Relaxed structures from a DFT study of perovskite SrZrO3 with 1 Sc for Zr and 1 Nb for Zr in 8 formula units; lowest arrangement found, stress-free

They can include metastable forms, forms that only their symmetry keeps from distorting, and reference structures, such as a clean host or a free molecule. Many lattices were held, and may come from another functional. Learned potentials proposed many of the starting structures, and made any amorphous part.

A crystal, started in the perovskite structure (NbScSr8Zr6O24), relaxed in PBEsol with the lattice free:
{"group": "P-1", "cell": {"a": 8.134, "b": 8.145, "c": 8.15, "alpha": 89.54, "beta": 89.97, "gamma": 90.0}, "sites": [["Nb", "1d", 0.5, 0, 0], ["O", "2i", 0.0332, 0.0347, 0.2503], ["O", "2i", 0.0355, 0.7496, 0.035], ["O", "2i", 0.0439, 0.5354, 0.7495], ["O", "2i", 0.0443, 0.2504, 0.5349], ["O", "2i", 0.2503, 0.5312, 0.4465], ["O", "2i", 0.2518, 0.9487, 0.5232], ["O", "2i", 0.2518, 0.4563, 0.0334], ["O", "2i", 0.2617, 0.025, 0.9633], ["O", "2i", 0.4536, 0.2487, 0.5326], ["O", "2i", 0.4545, 0.534, 0.7511], ["O", "2i", 0.466, 0.7575, 0.0326], ["O", "2i", 0.4668, 0.0322, 0.2425], ["Sc", "1a", 0, 0, 0], ["Sr", "2i", 0.2434, 0.7715, 0.2562], ["Sr", "2i", 0.2438, 0.7657, 0.7716], ["Sr", "2i", 0.2454, 0.2589, 0.2675], ["Sr", "2i", 0.246, 0.2661, 0.7658], ["Zr", "1b", 0, 0, 0.5], ["Zr", "1c", 0, 0.5, 0], ["Zr", "1e", 0.5, 0.5, 0], ["Zr", "1f", 0.5, 0, 0.5], ["Zr", "1g", 0, 0.5, 0.5], ["Zr", "1h", 0.5, 0.5, 0.5]]}

A crystal, started in the perovskite structure (NbScSr8Zr6O24), relaxed in r2SCAN+rVV10 with the lattice free:
{"group": "P-1", "cell": {"a": 8.156, "b": 8.164, "c": 8.169, "alpha": 89.68, "beta": 89.96, "gamma": 89.99}, "sites": [["Nb", "1d", 0.5, 0, 0], ["O", "2i", 0.0313, 0.0338, 0.2503], ["O", "2i", 0.0334, 0.7496, 0.0343], ["O", "2i", 0.0428, 0.5346, 0.7495], ["O", "2i", 0.0432, 0.2503, 0.534], ["O", "2i", 0.2504, 0.5313, 0.4483], ["O", "2i", 0.2518, 0.9504, 0.5223], ["O", "2i", 0.2519, 0.459, 0.0337], ["O", "2i", 0.2619, 0.0244, 0.9658], ["O", "2i", 0.4547, 0.2487, 0.5323], ["O", "2i", 0.4556, 0.5337, 0.7512], ["O", "2i", 0.4676, 0.7578, 0.0324], ["O", "2i", 0.4687, 0.0321, 0.2423], ["Sc", "1a", 0, 0, 0], ["Sr", "2i", 0.2434, 0.7698, 0.2553], ["Sr", "2i", 0.2438, 0.765, 0.7699], ["Sr", "2i", 0.2454, 0.258, 0.2656], ["Sr", "2i", 0.2457, 0.2642, 0.7652], ["Zr", "1b", 0, 0, 0.5], ["Zr", "1c", 0, 0.5, 0], ["Zr", "1e", 0.5, 0.5, 0], ["Zr", "1f", 0.5, 0, 0.5], ["Zr", "1g", 0, 0.5, 0.5], ["Zr", "1h", 0.5, 0.5, 0.5]]}

A crystal, started in the perovskite structure (NbScSr8Zr6O24), relaxed in LDA with the lattice free:
{"group": "P-1", "cell": {"a": 8.061, "b": 8.077, "c": 8.082, "alpha": 89.5, "beta": 89.96, "gamma": 89.99}, "sites": [["Nb", "1d", 0.5, 0, 0], ["O", "2i", 0.0343, 0.0358, 0.2499], ["O", "2i", 0.0368, 0.7499, 0.036], ["O", "2i", 0.0456, 0.5365, 0.7495], ["O", "2i", 0.046, 0.2503, 0.5361], ["O", "2i", 0.2503, 0.5318, 0.444], ["O", "2i", 0.2517, 0.9464, 0.5236], ["O", "2i", 0.2517, 0.4543, 0.0342], ["O", "2i", 0.261, 0.0256, 0.9622], ["O", "2i", 0.4518, 0.2487, 0.5343], ["O", "2i", 0.4527, 0.5358, 0.7511], ["O", "2i", 0.4649, 0.7574, 0.0343], ["O", "2i", 0.4658, 0.0339, 0.2426], ["Sc", "1a", 0, 0, 0], ["Sr", "2i", 0.2435, 0.773, 0.2567], ["Sr", "2i", 0.2435, 0.7668, 0.7731], ["Sr", "2i", 0.2456, 0.2595, 0.2688], ["Sr", "2i", 0.2458, 0.2673, 0.767], ["Zr", "1b", 0, 0, 0.5], ["Zr", "1c", 0, 0.5, 0], ["Zr", "1e", 0.5, 0.5, 0], ["Zr", "1f", 0.5, 0, 0.5], ["Zr", "1g", 0, 0.5, 0.5], ["Zr", "1h", 0.5, 0.5, 0.5]]}
